Computed values

PBEsol+U+V (U and V by linear response) run on inverse trirutile V2WO6, element: V finished: largest atomic magnetic moment from PBEsol+U+V = 1.55 μB